Task: estimate the revPBE result for InYAg2S4 (I-4).
Answer: calculated band gap 1.43 eV

Q: What does PBEsol give for AlGaAsSb (R3m) (ε_[0001] = +1.5%, uniaxial)?
A: The energy relative to the unstrained cell is 1.880 meV/atom and the uniaxial stress, positive in tension is 1.618 GPa.

Q: What does PBEsol give for HfSi (hafnium monosilicide) (Fm-3m) (remark: without LO-TO splitting)?
A: The top optical phonon is 351 cm-1.

Q: What does rVV10 give for Mo4S3Te5 (Cm) (-3.6% uniaxial strain along [010], other dimensions held)?
A: The hole mass (harmonic mean over directions) is 1.437 m_e, the energy relative to the unstrained cell is 15.05 meV/atom and the uniaxial stress, positive in tension is -5.895 GPa.